Within PET-OMAD-S (machine-learned potential), Ca3Pb (space group No. 221) (-1.6% axial strain in the [001] direction) is found to have a volume of 30.9 Å³ per atom.
ordered In0.75Ga0.25P0.25As0.75 (space group No. 25) (+1.5% axial strain in the [100] direction) was studied in PET-OMat-S (machine-learned potential), where its energy relative to the unstrained cell equals 1.453 meV/atom and its uniaxial stress, positive in tension equals 1.130 GPa.
Within LDA, 2H-tin disulfide (space group No. 164) (-1.2% axial strain in the [1-100] direction) is found to have a computed band gap of 1.00 eV. When SnS2 (P-3m1) is measured, the band gap is 2.2 eV (n-type).
Fe2Ni3 (space group I4/mmm) was studied in MACE-MPA-0 (machine-learned potential), where its volume equals 11.3 Å³ per atom.